Calculated properties

1. MgZr8 [Cmcm], (131) surface: r2SCAN WF 3.37 eV
2. Y$_3$Pd$_2$Ag$_3$(1 3 0) [Cmcm, orthorhombic]: r²SCAN+rVV10 WF 3.50 eV
3. LaNi$_2$Si(1 0 0) [Cmcm, orthorhombic], no spin: r2SCAN WF 3.46 eV
4. MgIrO$_4$(1 1 $\bar{1}$) [P2$_1$/c, monoclinic]: r2SCAN WF 6.76 eV
5. Sc$_2$Ir$_3$Al(1 0 0) [Cmmm, orthorhombic]: r2SCAN WF 4.44 eV
6. ThB$_4$(2 0 1) [P4/mbm, tetragonal]: r2SCAN WF 3.17 eV
7. Hf3CuO [Cmcm], (001) surface: r²SCAN+rVV10 WF 3.28 eV
8. Fe$_3$Co$_4$Ge$_2$(10$\bar{1}$0) [P$\bar{3}$m1, trigonal]: r2SCAN WF 4.48 eV
9. Mo$_2$BC(1 1 1) [Cmcm, orthorhombic]: r2SCAN WF 4.46 eV
10. inverse perovskite Ba$_3$PbO(2 1 1): r²SCAN+rVV10 WF 2.18 eV
11. La$_3$TeS$_2$(10$\bar{1}$3) [P$\bar{3}$m1, trigonal]: PBEsol WF 2.78 eV
12. Nd3B2N4 [Immm], (100) surface: r2SCAN WF 3.36 eV
13. TiZnAl$_2$(2 1 2) [P4/mmm, tetragonal]: r²SCAN+rVV10 WF 4.32 eV
14. NdIr$_3$(01$\bar{1}$2) [R$\bar{3}$m, rhombohedral]: r2SCAN WF 4.18 eV
15. TiNbTc2 [Fm-3m], (211) surface: r2SCAN WF 3.89 eV
16. Ni$_2$InO$_4$(3 1 1) [Fd$\bar{3}$m, cubic]: r2SCAN WF 4.98 eV
17. Pd$_{12}$Cu$_6$Ga(21$\bar{3}$1) [R$\bar{3}$, rhombohedral]: r2SCAN WF 4.90 eV
18. Zr$_4$TaN$_4$(0 0 1) [I4/m, tetragonal]: r2SCAN WF 2.91 eV
19. σ-Ta$_2$Ir(1 0 0): r2SCAN WF 4.65 eV
20. RbCuTe$_2$(1 1 2) [P4/nmm, tetragonal]: r²SCAN+rVV10 WF 4.23 eV
21. Y$_5$CuPb$_3$(10$\bar{1}$0) [P6$_3$/mcm, hexagonal]: r²SCAN+rVV10 WF 3.99 eV
22. ThFe$_2$SiC(1 1 2) [Cmcm, orthorhombic], no spin: r²SCAN+rVV10 WF 3.70 eV
23. Zr$_4$Cu$_2$In$_5$(0 0 1) [P2/m, monoclinic]: r2SCAN WF 4.20 eV
24. InMo6S8 [R-3], (11-20) surface: r2SCAN WF 5.32 eV